According to ωB97X-D3(BJ), gaseous GeI4 (name: germanium tetraiodide) has a Hirshfeld charge of the germanium atom of 0.21 e and a Hirshfeld partial charge on each iodine atom of -0.05 e.

At the PBE0-D3(BJ)//ωB97X-D3(BJ) level, the removal of CO from gaseous Ni(C2H4)(CO)2 to leave Ni(C2H4)(CO) (remark: not checked against measurements) shows a ΔE_diss(0 K) of 1.68 eV.

According to DLPNO-CCSD(T)/CBS//B3LYP-D4 plus ωB97M-V/SMD solvation, nucleophilic cleavage of the Ge–O bond in Ge(OH)3-OH by aqueous F⁻ (associative pathway, 3 additional explicit waters, etchant concentration 1 mol/L) (remark: this method missed its lab check) has a G(reactant complex) − G(separated reactants) at 25 °C of 19.1 kJ mol⁻¹, a relative Gibbs energy of TS1 (Ge-F formation, 25 °C, separated reactants taken as zero) of 32.2 kJ mol⁻¹, a Gibbs free energy of the first intermediate (adduct) relative to the separated reactants at 25 °C of 21.8 kJ mol⁻¹, a Gibbs energy ΔG of the 2nd intermediate (addition complex) relative to the infinitely separated reactants at 25 °C of 83.8 kJ mol⁻¹, a G_rel of the 3rd TS (Ge–O bond scission with H transfer, T = 25 °C, zero at isolated reactants) of 82.8 kJ mol⁻¹ and a free energy of the product complex with respect to the isolated reactants at 25 °C of 21.3 kJ mol⁻¹.

At the HSE06 hybrid DFT level, an O vacancy with 2 N in place of 2 O beside it near the interface of amorphous Al2O3 on amorphous InGaZnO4 (6.4 Å into the amorphous InGaZnO4 from interface 1) (remark: one site in one model) shows a spin-only total magnetic moment of the supercell, charge state +2 of 0.00 Bohr magnetons.

According to r2SCAN+rVV10, a C atom (bonded to H and 2 O) of intact adsorbed HCOOH on bare Ir(111) (coverage 0.98 per nm²) has a bond length d(C-H) of 1.09 Å, a smallest bonded C–O distance of 1.23 Å, a longest C–O bond length of 1.29 Å and a height above the topmost non-hydrogen atom of the adsorbate-free surface of 3.1 Å.

According to scalar-relativistic MP2, the Cl–Mo pair (neutral atoms, isolated) (lowest-energy state found, with respect to the isolated atoms) (remark: not checked against measurements) has an E_int at R = 0.3 Å of 5113.1 eV, an E_int at R = 0.35 Å of 3567.8 eV, an E_int at R = 0.4 Å of 2514.6 eV, an E_int at R = 0.45 Å of 1788.5 eV, an E_int at R = 0.5 Å of 1309.6 eV and an E_int at R = 0.6 Å of 757.8 eV.

According to r2SCAN on r2SCAN+rVV10 geometries, a C atom (bonded to 3 H and C) of gaseous ethylamine (EtNH2) (isolated, in vacuum) has a Bader atomic charge q(C) in the electronic ground state of 0.01 e and a C Bader charge (core-hole state, incl. hole charge) of -1.09 e.

According to ωB97M-V/C-PCM//B3LYP-D4, the aqueous reaction SiH2(CH3)(SiH2OH) + HF → SiH3(CH3) + SiH2F(OH) (undissociated molecules at 1 mol/L in pure water, no explicit solvent) (remark: checked against only a few measurements) has a Gibbs free energy of reaction at 25 °C of -158.3 kJ mol⁻¹.

At the ωB97M-V//ωB97X-D3(BJ) level, the gas-phase dissociative electron attachment e⁻ + GeHCl → GeCl + H⁻ (remark: not checked against measurements) shows a thermodynamic threshold energy at 0 K of 2.01 eV.

According to vdW-DF2, AlHMe2 adsorbed on bare TiN(100) (molecular adsorption, coverage 0.86 nm⁻²) (remark: the same calculation in r2SCAN+rVV10 missed its lab check; counts from the monomer, though the vapour can be largely dimers) has an energy of adsorption, negative when adsorption is favorable of -1.82 eV.

At the r2SCAN+rVV10 level, WOCl4 on bare C54-phase TiSi2(001) (molecular adsorption, coverage 0.64 nm⁻²) (remark: not checked against measurements; the thin slab distorts; the surface is metastable, as it has a lower form) shows an energy of adsorption, negative when adsorption is favorable of -5.96 eV.

According to a collision-limit estimate on CCSD(T)//PBE0-D3(BJ), the gas-phase reaction ZrCl(OMe)3 → ZrCl(OMe)2 + OMe (remark: not checked against measurements) has a log10 of an upper bound on the high-pressure rate constant in s⁻¹ at 200 °C of -32.9, a log10 of an upper bound on the high-pressure rate constant in s⁻¹ at 300 °C of -23.6 and a log10 of an upper bound on the high-pressure rate constant in s⁻¹ at 400 °C of -17.1.